First-principles data

LiCu3O8 (lithium copper oxide) (Amm2, orthorhombic) was studied in DFT-PBE, where its atomic volume equals 11.5 Å3/atom.
Within DFT-PBEsol, Te2Ta2Se9 (Fdd2) is found to have a conduction-band effective mass of 0.74 m_e.
MgCd2ZnS4 (magnesium cadmium zinc sulfide) (P3m1, trigonal) (ordered P3m1 structure with 30% unlike-atom pairs) was studied in DFT-PBEsol, where its theoretical VBM–CBM gap equals 1.45 eV.
ordered CuSe0.5Te0.5 (P-6m2, hexagonal) was studied in DFT-PBE, where its density of states within about 0.2 eV of the Fermi energy equals 0.570 states/eV per atom and its average vF equals 6.164 10⁵ m/s.
Within DFT-PBE, Fe3Ni3C2 (iron nickel carbide) (C2, monoclinic) (uniaxially strained by -1.5% along [001]) is found to have a theoretical VBM–CBM gap of 0.00 eV.
TaMo3S8 (Imm2) (-0.5% uniaxial strain along [010]) was studied in PBE+D3(BJ), where its lattice constant a equals 3.191 Å, its length of lattice vector b equals 23.77 Å, its unit-cell parameter c equals 5.531 Å, its theoretical density equals 5.740 g cm⁻³, its average nearest-neighbor distance equals 2.409 Å and its shortest Mo–X distance (X in the first shell) equals 2.406 Å.
An ultrathin sheet of Sn2PtS2Se4 (isotropic in-plane strain of +1.6%) was studied in DFT-PBEsol, where its ΔE vs. the undeformed cell equals 5.142 meV atom⁻¹ and its average in-plane stress σ2D (+ tensile, − compressive) equals 1.357 N/m.
Within DFT-r2SCAN, Pb2RuNbO6 (I4/m) is found to have a magnetization M of 0.10 Bohr magnetons per atom.